First-principles data

## tetragonal Ga5PSb4 in I-4, #82
DFT (LDA) results
volume: 25.9 Å³ per atom

## Ti3FeRh2 in P4/mmm
DFT-PBEsol results
elastic constant C44: 63.80 GPa
Poisson's ratio (Hill average): 0.356
longitudinal speed of sound in a polycrystal: 6.045 km/s
transverse speed of sound in a polycrystal: 2.856 km/s
elastic Debye temperature: 399.3 K